Simulation summary

When an O atom (in C3H8AlO2; bonded to C and Al, and to Hf of the surface) of the adsorbed product of the step O-AlMe(OiPr)* + H2O → O-Al(OH)(OiPr)* + CH4 (earlier: AlMe2(OiPr) monomer binds at O-H and loses Me as CH4) on hydroxylated monoclinic HfO2 (-111) facet with 2.3 terminal OH and 2.3 μ-OH groups per nm² (θ = 0.76 nm⁻²) is calculated with HSE06 ΔSCF on r²SCAN+rVV10 geometries (remark: its lab check passed, but had no case like this; the product may have lower forms), the O 1s BE (vs. E_vac of the adsorbate-free surface, one-point calibration to experiment) is 536.76 eV and the O 1s core-level shift with respect to the substrate line is 1.56 eV.